With B3LYP-D4/C-PCM, we obtain for the fourth transition state in the aqueous cleavage of the Si-O bond of SiF3-OAl(OH)3⁻ (a cluster model of a silicate of Al) by H3PO4 (3 further explicit waters, etchant at 1 mol/L, associative path; at this point: H transfer) a length of the Si–O bond to the leaving group of 1.888 Å and a magnitude of the imaginary frequency ν‡ of 512 1/cm.
With B3LYP-D4/C-PCM, we obtain for the third intermediate in the aqueous cleavage of the Si-O bond of SiF3-OZr(OH)3 (a cluster model of a silicate of Zr) by OH⁻ (3 further explicit waters, etchant at 1 mol/L, associative path; at this point: adduct) a length of the Si–O bond to the leaving group of 1.850 Å.
With B3LYP-D4/C-PCM, we obtain for the second saddle point on the path by which water cleaves the Si–O bond of the SiO2 model compound SiF3-OSiH3 in aqueous solution (4 further explicit waters, in pure water, associative path; at this point: H transfer) a length of the Si–O bond to the leaving group of 1.662 Å and a magnitude of the imaginary frequency ν‡ of 466 1/cm.
With B3LYP-D4/C-PCM, we obtain for INT3 of OH⁻ attack on the Si-O bond of the SiF3-OSiH3 cluster model of SiO2 in aqueous solution (6 further explicit waters, etchant at 1 mol/L, associative path; at this point: adduct) a length of the Si–O bond to the leaving group of 1.807 Å.
With B3LYP-D4/C-PCM, we obtain for the first intermediate in the aqueous cleavage of the Si-O bond of Si(OSiH3)3-OH (a cluster model of SiO2) by water (helped by ethylenediamine) (3 further explicit waters, etchant at 1 mol/L, associative path; at this point: adduct) a length of the Si–O bond to the leaving group of 1.660 Å.
Calculations on the first transition state in the aqueous cleavage of the Si-O bond of Si(OH)3-OSO2OH (a cluster model of SiO2 in sulfuric acid) by OH⁻ with N(CH3)4⁺ (3 further explicit waters, etchant at 1 mol/L, its parts already together, associative path; at this point: Si-O forms) with B3LYP-D4/C-PCM yield a length of the Si–O bond to the leaving group of 1.719 Å, a magnitude of the imaginary frequency ν‡ of 139 1/cm, a Si···O distance for the bond being formed of 2.303 Å and an attack angle relative to the bond to the leaving group of 175 °.
With B3LYP-D4/C-PCM, we obtain for the first transition state in the aqueous cleavage of the Si-O bond of SiF3-OHf(OH)3 (a cluster model of a silicate of Hf) by water (helped by H3PO4) (3 further explicit waters, etchant at 1 mol/L, associative path; at this point: Si-O forms and 2 H transfers) a length of the Si–O bond to the leaving group of 1.608 Å, a magnitude of the imaginary frequency ν‡ of 630 1/cm, a Si···O distance for the bond being formed of 1.880 Å and an attack angle relative to the bond to the leaving group of 89 °.
Calculations on the protonolysis reaction SiH2Cl2(g) + CH3C(O)OH(g) → SiHCl2OC(CH3)(O)(g) + H2(g) with ωB97X-D3(BJ) yield a length of the newly formed Si–O bond in the first product of 1.67 Å, a Mayer bond order of the first product's new silicon–oxygen bond of 1.14, a Hirshfeld atomic charge of silicon in product 1 of 0.41 e, a H–H bond distance (new bond, second product) of 0.76 Å and a MBO of the newly formed H–H bond in the second product of 1.00.
With ωB97X-D3(BJ), we obtain for an intermediate of the gas-phase ligand exchange Si(OCH3)4 + SiH3N(CH3)2 → Si(N(CH3)2)(OCH3)3 + SiH3OCH3 (on the singlet surface, new bonds made with the old ones still present) a r(Si–O) of the scissile bond of 1.85 Å, a Mayer bond order of the Si–O bond broken in the reaction of 0.69, a r(Si–N) of the scissile bond of 1.89 Å, a Mayer bond order of the Si–N bond broken in the reaction of 0.74, a distance between the Si and N atoms that become bonded in the reaction of 1.88 Å and a Mayer bond index of the Si-N bond that the reaction creates of 0.73.
Calculations on the second transition state in the aqueous cleavage of the Si-O bond of Si-OH at a corner of the cube Si8O12, whose other corners bear H (a cluster model of SiO2) by F⁻ (3 further explicit waters, etchant at 1 mol/L, associative path; at this point: Si-O breaks) with B3LYP-D4/C-PCM yield a length of the Si–O bond to the leaving group of 2.732 Å and a magnitude of the imaginary frequency ν‡ of 91 1/cm.
Calculations on the sixth transition state in the aqueous cleavage of the Si-O bond of Si(NH2)(OH)2-OSiH3 (a cluster model of silicon oxynitride) by H3PO4 with H3O⁺ (3 further explicit waters, etchant at 1 mol/L, its parts already together, associative path; at this point: Si-O breaks) with B3LYP-D4/C-PCM yield a length of the Si–O bond to the leaving group of 2.369 Å and a magnitude of the imaginary frequency ν‡ of 132 1/cm.
Calculations on the second intermediate species formed as HF splits the silicon–oxygen bond of Si(OH)3-OSi(OH)3 (a cluster mimicking SiO2) in aqueous solution (6 further explicit waters, etchant at 1 mol/L, associative path; at this point: adduct) with B3LYP-D4/C-PCM yield a length of the Si–O bond to the leaving group of 1.927 Å, an internuclear separation R(Si–F) of the new bond of 1.691 Å and an angle between the newly formed bond and the leaving-group bond of 176 °.
With B3LYP-D4/C-PCM, we obtain for the third transition state in the aqueous cleavage of the Si-O bond of Si(CH3)(OH)2-OSi(OH)3 (a cluster model of a low-k organosilicate) by HF with HCl (3 further explicit waters, etchant at 1 mol/L, its parts already together, associative path; at this point: Si-O breaks and H transfer) a length of the Si–O bond to the leaving group of 2.007 Å and a magnitude of the imaginary frequency ν‡ of 459 1/cm.
Calculations on the transition state of the gas-phase reaction MoOCl4 + Si(OCH3)(OSiH3)3 → Mo(OSi(OSiH3)3)(CH3O)Cl4 (singlet path; second reactant: a molecular model of a methoxy group; surface modeled: silica) with ωB97X-V yield a breaking Si–O bond length of 1.86 Å, a MBO(Si–O) for the breaking bond of 0.65, an incipient Mo–O bond distance of 2.06 Å, a Mayer bond order (MBO) of the Mo–O bond being formed of 0.49, an incipient Si–O bond distance of 1.89 Å and a Mayer bond order (MBO) of the Si–O bond being formed of 0.55.
Calculations on the third transition state in the aqueous cleavage of the Si-O bond of SiF3-OTi(OH)3 (a cluster model of a silicate of Ti) by F⁻ (3 further explicit waters, etchant at 1 mol/L, associative path; at this point: H transfer) with B3LYP-D4/C-PCM yield a length of the Si–O bond to the leaving group of 1.756 Å and a magnitude of the imaginary frequency ν‡ of 685 1/cm.
Calculations on TS1 for HF2⁻ cleavage of the Si-O bond in Si(CH3)(OH)2-OSiH3, a cluster model of low-k organosilicate glass, in water (2 further explicit waters, etchant at 1 mol/L, associative path; at this point: Si-F forms) with B3LYP-D4/C-PCM yield a length of the Si–O bond to the leaving group of 1.695 Å, a magnitude of the imaginary frequency ν‡ of 133 1/cm, a Si···F distance for the bond being formed of 2.151 Å and an attack angle relative to the bond to the leaving group of 174 °.
With B3LYP-D4/C-PCM, we obtain for the first transition state in the aqueous cleavage of the Si-O bond of SiF3-OZr(OH)3 (a cluster model of a silicate of Zr) by OH⁻ (3 further explicit waters, etchant at 1 mol/L, associative path; at this point: Si-O forms and H transfer) a length of the Si–O bond to the leaving group of 1.580 Å, a magnitude of the imaginary frequency ν‡ of 177 1/cm, a Si···O distance for the bond being formed of 2.194 Å and an attack angle relative to the bond to the leaving group of 85 °.
With B3LYP-D4/C-PCM, we obtain for the second transition state in the aqueous cleavage of the Si-O bond of Si(OSiH3)3-OSiH3 (a cluster model of SiO2) by two HF (3 further explicit waters, etchant at 1 mol/L, its parts already together, associative path; at this point: H transfer) a length of the Si–O bond to the leaving group of 1.655 Å and a magnitude of the imaginary frequency ν‡ of 464 1/cm.
Calculations on the second transition state in the aqueous cleavage of the Si-O bond of Si(OSiH3)(OH)F-OSiH3 (a cluster model of SiO2) by OH⁻ with N(CH3)4⁺ (3 further explicit waters, etchant at 1 mol/L, its parts already together, associative path; at this point: Si-O breaks) with B3LYP-D4/C-PCM yield a length of the Si–O bond to the leaving group of 2.384 Å and a magnitude of the imaginary frequency ν‡ of 153 1/cm.
With B3LYP-D4/C-PCM, we obtain for the second transition state in the aqueous cleavage of the Si-O bond of SiF3-OAl(OH)3⁻ (a cluster model of a silicate of Al) by HF (3 further explicit waters, etchant at 1 mol/L, associative path; at this point: 2 H transfers) a length of the Si–O bond to the leaving group of 1.661 Å and a magnitude of the imaginary frequency ν‡ of 388 1/cm.
With B3LYP-D4/C-PCM, we obtain for the second transition state in the aqueous cleavage of the Si-O bond of Si(OH)3-OH by OH⁻ (no further explicit waters, etchant at 1 mol/L, associative path; at this point: Si-O breaks) a length of the Si–O bond to the leaving group of 2.399 Å and a magnitude of the imaginary frequency ν‡ of 196 1/cm.
Calculations on the TS2 structure for aqueous-phase Si–O scission of SiF3-OSiH3 (a molecular model of SiO2) by the OH⁻ anion (1 further explicit water, etchant at 1 mol/L, associative path; at this point: Si-O breaks and H transfer) with B3LYP-D4/C-PCM yield a length of the Si–O bond to the leaving group of 2.589 Å and a magnitude of the imaginary frequency ν‡ of 180 1/cm.
With B3LYP-D4/C-PCM, we obtain for the first saddle point on the reaction path for Si–O bond rupture by H3PO4 in water-solvated Si(OH)3-OSi(OSiH3)3 (cluster model for SiO2) (3 further explicit waters, etchant at 1 mol/L, associative path; at this point: Si-O forms) a length of the Si–O bond to the leaving group of 1.665 Å, a magnitude of the imaginary frequency ν‡ of 97 1/cm, a Si···O distance for the bond being formed of 2.112 Å and an attack angle relative to the bond to the leaving group of 85 °.
With B3LYP-D4/C-PCM, we obtain for the first intermediate in the aqueous cleavage of the Si-O bond of Si(CH3)(OH)2-OSiH3 (a cluster model of a low-k organosilicate) by HF (2 further explicit waters, etchant at 1 mol/L, associative path; at this point: adduct) a length of the Si–O bond to the leaving group of 1.778 Å, an internuclear separation R(Si–F) of the new bond of 1.766 Å and an angle between the newly formed bond and the leaving-group bond of 172 °.
Calculations on the second intermediate in the aqueous cleavage of the Si-O bond of SiF3-OSiH3 (a cluster model of SiO2) by water (2 further explicit waters, in pure water, associative path; at this point: adduct) with B3LYP-D4/C-PCM yield a length of the Si–O bond to the leaving group of 1.650 Å.
Calculations on the intermediate in the aqueous cleavage of the Si-O bond of Si(OSiH3)3-OSiH3 (a cluster model of SiO2) by OH⁻ with N(CH3)4⁺ (3 further explicit waters, etchant at 1 mol/L, its parts already together, associative path; at this point: adduct) with B3LYP-D4/C-PCM yield a length of the Si–O bond to the leaving group of 1.777 Å.
Calculations on the second intermediate in the aqueous cleavage of the Si-O bond of SiF2-O in the ring SiF2O(SiH2O)3 (a cluster model of SiO2) by H3PO4 (3 further explicit waters, etchant at 1 mol/L, associative path; at this point: adduct) with B3LYP-D4/C-PCM yield a length of the Si–O bond to the leaving group of 1.903 Å.
Calculations on the fifth transition state in the aqueous cleavage of the Si-O bond of SiF3-OSn(OH)3 (a cluster model of a silicate of Sn) by F⁻ (3 further explicit waters, etchant at 1 mol/L, associative path; at this point: Si-O breaks) with B3LYP-D4/C-PCM yield a length of the Si–O bond to the leaving group of 2.896 Å and a magnitude of the imaginary frequency ν‡ of 68 1/cm.
Calculations on the fourth transition state for breaking the Si-O bond of SiF3-OSiH3 by HF2⁻ in water, with SiF3-OSiH3 as a cluster model of SiO2 (2 further explicit waters, etchant at 1 mol/L, associative path; at this point: Si-O breaks) with B3LYP-D4/C-PCM yield a length of the Si–O bond to the leaving group of 3.165 Å and a magnitude of the imaginary frequency ν‡ of 61 1/cm.
With B3LYP-D4/C-PCM, we obtain for the second transition state in the aqueous cleavage of the Si-O bond of Si(OH)3-OPO(OH)2 (a cluster model of phosphosilicate glass) by OH⁻ with N(CH3)4⁺ (3 further explicit waters, etchant at 1 mol/L, its parts already together, associative path; at this point: Si-O breaks) a length of the Si–O bond to the leaving group of 2.222 Å and a magnitude of the imaginary frequency ν‡ of 166 1/cm.
With ωB97X-D3(BJ), we obtain for the prereaction complex for the ligand exchange Si(OCH3)4(g) + Zn(C2H5)2(g) → Si(CH2CH3)(OCH3)3(g) + Zn(C2H5)(CH3O)(g) (2S+1 = 1) a r(Si–O) of the scissile bond of 1.64 Å, a Mayer bond order of the Si–O bond broken in the reaction of 1.06, a r(Zn–C) of the scissile bond of 1.97 Å, a Mayer bond order of the Zn–C bond broken in the reaction of 0.96, a distance between the Si and C atoms that become bonded in the reaction of 3.94 Å and a Mayer bond index of the Si-C bond that the reaction creates of 0.00.
Calculations on the first transition state in the aqueous cleavage of the Si-O bond of SiF3-OAl(OH)2(H2O) (a cluster model of a silicate of Al) by OH⁻ (3 further explicit waters, etchant at 1 mol/L, associative path; at this point: Si-O forms) with B3LYP-D4/C-PCM yield a length of the Si–O bond to the leaving group of 1.560 Å, a magnitude of the imaginary frequency ν‡ of 70 1/cm, a Si···O distance for the bond being formed of 2.599 Å and an attack angle relative to the bond to the leaving group of 83 °.